Simulation summary

| crystal | symmetry | method | result |
|---|---|---|---|
| TlZrN2 | P63/mmc | DFT-r2SCAN | ΔE vs. competing phases 536 meV atom⁻¹; electronic density of states at the Fermi level N(E_F) 0.44 per eV per atom |
| HfZrB2 | R3m | DFT-r2SCAN | ΔE vs. competing phases 41 meV atom⁻¹ |